Computed values

compound; space group; case; method; remark; result
fragmentation of the cyclic adsorbate C(CH3)(SiH3)CHCHCHCH into methyl-Cp and SiH3 adspecies on the silicon-terminated (011) facet of PtSi in the b < a < c setting; -; -; harmonic transition-state theory on RPBE//rev-vdW-DF2; -; "log10 of the forward rate coefficient in s⁻¹ at 200 °C 0.8; log10 of the forward rate coefficient in s⁻¹ at 300 °C 2.8; log10 of the forward rate coefficient in s⁻¹ at 400 °C 4.2; log10 of the reverse rate constant in s⁻¹ at 300 °C, per site at unit coverages -6.1; log10 of the reaction probability per incident gas molecule at 300 °C -12.4"
gaseous InMeCl; -; name: chloro(methyl)indium; binary-encounter-Bethe (BEB) theory on Hartree-Fock orbitals with an ωB97M-V threshold; not checked against measurements; "electron-impact total ionization cross section (TICS) at 50 eV 9.99 Å²; electron-impact total ionization cross section (TICS) at 70 eV 10.4 Å²; electron-impact total ionization cross section (TICS) at 100 eV 10.0 Å²; electron-impact total ionization cross section (TICS) at 200 eV 7.99 Å²; electron-impact total ionization cross section (TICS) at 500 eV 4.77 Å²; electron-impact total ionization cross section (TICS) at 1000 eV 2.93 Å²"
YAu3; Pmmn; r2SCAN structure, axes a < c < b; r²SCAN; -; G/A (ballistic) across (111) 0.453 ×10¹⁵ S/m²
TiCl4 + SiH(CH3)3 → TiHCl3 + SiCl(CH3)3 (gas-phase ligand exchange); -; -; CCSD(T)//ωB97X-D3(BJ); "not checked against measurements; its basis overbinds saddles with such heavy atoms, so the barrier is probably too low"; enthalpy barrier at 298 K with respect to the free reactants on the singlet potential energy surface 101.1 kJ mol⁻¹
loss of one Cl atom from adsorbed SiClN(CH3)2 to the surface, forming SiN(CH3)2* and Cl*, on Si-terminated NbSi2(10-12); -; -; r2SCAN+rVV10//rev-vdW-DF2; not checked against measurements; reaction energy at infinite separation of the adsorbed species -0.33 eV
addition channel of the gas-phase MoO2F2 + N2H4 reaction leading to MoO(NH2NH)(OH)F2; -; -; transition-state theory with Eckart tunneling on ωB97M-V//ωB97X-D3(BJ); "not checked against measurements; may be far slower at low pressure"; "base-10 logarithm of the high-pressure-limit probability of reaction per collision at 100 °C -13.4; base-10 logarithm of the high-pressure-limit probability of reaction per collision at 200 °C -11.9; base-10 logarithm of the high-pressure-limit probability of reaction per collision at 300 °C -10.8; base-10 logarithm of the high-pressure-limit probability of reaction per collision at 400 °C -10.0"
Mo on W's site in free-standing monolayer WSSe (Janus 2H); -; -; r2SCAN+rVV10; not checked against measurements; zero-charge formation energy from bcc Mo and bcc W metals -0.35 eV
a-SiO2 with an OH site density of 4.1 sites/nm²; -; "(1,3-cyclohexadiene)(p-cymene)ruthenium adsorbed on a full inhibitor layer of bis(dimethylamino)dimethylsilane (bound by SiMe2(NMe2)2 + H* → SiC4H12N* + C2H7N; 2.1 per nm²), less one molecule per cell,, 1.45 nm² cell"; optB88-vdW//r2SCAN+rVV10; "not checked against measurements; one patch of a glass that a learned potential made; the reference layer relaxed to a lower form; the slab has a lower form"; molecular adsorption energy (negative if bound) -1.30 eV
the gas-phase reaction Rh(thd)(C2H4)2 + H2 → RhH(C2H4)2 + Hthd; -; thd: 2,2,6,6-tetramethyl-3,5-heptanedionato; ωB97M-V//PBE0-D3(BJ); not checked against measurements; "298 K reaction enthalpy 129.5 kJ mol⁻¹; reaction Gibbs free energy at 298 K and 1 bar 101 kJ mol⁻¹; reaction Gibbs free energy at 500 K and 1 bar 82 kJ mol⁻¹; reaction Gibbs free energy at 700 K and 1 bar 63 kJ mol⁻¹"
gaseous SiH2(OH2); -; -; PBE0-D3(BJ); -; "interatomic distance between the central silicon atom and the hydrogen atom of the ligand 1.522 Å; interatomic distance between the central silicon atom and the oxygen atom of the ligand 2.063 Å; IAO partial charge of the central Si atom 0.08 e; net Bader charge on the Si center 1.38 e"
bare Ru(0001) slab; -; "reaction SiH2(NEt2)2 → C8H21N2Si* + H* (by C-H scission; SiH2(NEt2)2 = bis(diethylamino)silane), 1.57 nm² cell, gas at 10 Pa"; transition-state theory on optB88-vdW//r2SCAN+rVV10; "r2SCAN+rVV10 missed its lab check on sticking probabilities; a lower path may exist; other bonds change too; with estimated vibrations"; "log10 of the net turnover frequency in s⁻¹ at 150 °C, neglecting competing reactions 4.3; log10 of the net turnover frequency in s⁻¹ at 250 °C, neglecting competing reactions 4.2; log10 of the net turnover frequency in s⁻¹ at 350 °C, neglecting competing reactions 4.2; log10 of the net turnover frequency in s⁻¹ at 450 °C, neglecting competing reactions 4.2"
In-Zn-O in the amorphous phase (In:Zn at. ratio 1:3); -; "O atom (bonded to 1 In and 3 Zn; 3.05 Å from the defect) (the lower in coupling of 2 such) at an O vacancy (charge 0; the missing O was bonded to 1 In and 3 Zn; nearest metals Zn at 1.4 Å, Zn at 1.8 Å, In at 2.0 Å, Zn at 2.5 Å and Zn at 3.1 Å)"; HSE06 on r2SCAN geometries; "such values missed their lab check; a learned potential made the glass; the structure isn't a minimum in HSE06"; ¹⁷O C_Q -1.97 MHz
an isolated pair of neutral Ar and Zn atoms; -; lowest electronic state found, head-on collision, by centre-of-mass energy; scalar-relativistic LDA; not checked against measurements; "minimum internuclear distance at a collision energy of 1000 eV 0.506 Å; minimum internuclear distance at a collision energy of 3000 eV 0.3364 Å"
the reaction CH3C(O)CHO* → CH3C(CH)O* + O* on Cu(111); -; -; harmonic transition-state theory on rev-vdW-DF2; this method missed its lab check on barriers; "log10 of the forward rate coefficient in s⁻¹ at 200 °C -1.9; log10 of the forward rate coefficient in s⁻¹ at 300 °C 0.7; log10 of the forward rate coefficient in s⁻¹ at 400 °C 2.6; log10 of the reverse rate constant in s⁻¹ at 300 °C, per site at unit coverages 2.9; log10 of the reaction probability per incident gas molecule at 300 °C -8.5"
freestanding nanosheet of polar Pmn2_1-phase HfO2 with (110) faces and 5 cation layers; -; indexed on a 3.4 × 5.1 × 3.8 Å cell, bare; r2SCAN+rVV10; "not checked against measurements; the k-mesh can miss a band edge"; "ionisation potential averaged over the two faces 6.86 eV; electron affinity averaged over both surfaces 2.82 eV; calculated band gap (counting any surface states) 4.04 eV"
La2Zn17; R-3m; r2SCAN structure; LAK + Boltzmann transport with a constant mean free path; the same calculation in r2SCAN missed its lab check; "weak-field ordinary Hall coefficient at 295 K with the magnetic field along the a axis 1.74 ×10⁻¹⁰ m³/C; R_H (ordinary, B → 0, B ∥ c, T = 295 K, negative if electron-like) 3.81 ×10⁻¹⁰ m³/C; direction-averaged ordinary low-field Hall coefficient R_H at 295 K (negative for electrons) 2.43 ×10⁻¹⁰ m³/C"
hydroxylated α-Al2O3(0001), with 15.3 bridging OH per nm²; -; reaction O-H* + Si(nPr)Cl3 → O-Si(nPr)Cl2* + HCl (first ligand exchange), 1.37 nm² cell; transition-state theory on r2SCAN+rVV10; this method missed its lab check on barriers; "log₁₀ of the first-order rate constant for reaction from the adsorbed state, in s⁻¹, at 100 °C -4.3; log₁₀ of the first-order rate constant for reaction from the adsorbed state, in s⁻¹, at 200 °C -0.9; log₁₀ of the first-order rate constant for reaction from the adsorbed state, in s⁻¹, at 300 °C 1.3; log₁₀ of the first-order rate constant for reaction from the adsorbed state, in s⁻¹, at 400 °C 2.8"
single gas-phase pair of neutral Rb and Bi atoms; -; lowest electronic state found, classical scattering by the repulsive part of the potential, by centre-of-mass energy; scalar-relativistic r2SCAN; not checked against measurements; "diffusion cross section at 100 eV 5.89 Å²; diffusion cross section at 300 eV 3.66 Å²; diffusion cross section at 1000 eV 2.05 Å²; diffusion cross section at 3000 eV 1.11 Å²"
SiC; P63mc; primary knock-on silicon atom, 4H polytype, on one of the polytype's inequivalent sites, bonded to 4 C, 192-atom cell at 0 K, kicked about 3° off the line of one of its bonds, away from that neighbour, 69° from pointing at a bonded neighbour, 69° from the c axis, on a line that passes 1.6 Å from the C atom 3.2 Å ahead, one trajectory after a recoil of 24.8 eV; r2SCAN molecular dynamics; -; "potential energy increase ΔU with respect to the ideal lattice after 38.94 fs 19.49 eV; potential energy increase ΔU with respect to the ideal lattice after 55.05 fs 21.41 eV; potential energy increase ΔU with respect to the ideal lattice after 84.29 fs 18.95 eV; potential energy increase ΔU with respect to the ideal lattice after 123.28 fs 19.12 eV; potential energy increase ΔU with respect to the ideal lattice after 185.01 fs 17.75 eV; potential energy increase ΔU with respect to the ideal lattice after 275.99 fs 16.60 eV"
Ti2GaN; P63/mmc; r2SCAN structure; r2SCAN + Boltzmann transport with a constant mean free path; not checked against measurements; "Δρ_⊥/ρ_0 (orbital, averaged over three axes, Bλ = 100 T·nm) 1.5 %; Δρ_⊥/ρ_0 (orbital, averaged over three axes, Bλ = 1000 T·nm) 38 %; orbital Δρ_∥/ρ_0 averaged over three axes at Bℓ = 100 T·nm 0.51 %; orbital Δρ_∥/ρ_0 averaged over three axes at Bℓ = 1000 T·nm 10 %"
zinc-blende AlAs; F-43m; Si on As's site, charge -1; HSE; -; "d_Si–Al (4 nearest Al) 2.40 Å; Si–Al bond-stretching stiffness for each of the 4 Al atoms closest to Si 7.6 eV/Å²"
single Hf adatom on a free-standing pristine hexagonal SiO2 bilayer; -; -; rev-vdW-DF2 on r2SCAN+rVV10 geometries; the same calculation in r2SCAN+rVV10 missed its lab check; saddle-point energy for permeation relative to the free atom 0.12 eV
pre-reactive complex for the protonolysis reaction MoO2Br2 + H2O2 → MoO2(OOH)Br + HBr in the gas phase; -; singlet; ωB97X-D3(BJ); -; "hydrogen–bromine distance for the bond that the reaction forms 2.81 Å; hydrogen-bromine bond order from Mayer analysis for the bond that the reaction forms 0.00"
polar orthorhombic (Pca21) ZrO2 with Sn on 6.25% of the cation sites; -; stress-free, one quasi-random Zr30Sn2O64 cell, single domain, axis 1 the long one and 3 along the polarization as counted from fluorite; r²SCAN; not checked against measurements; "elastic tensor component C44 84 GPa; elastic tensor component C55 73 GPa; elastic tensor component C66 116 GPa"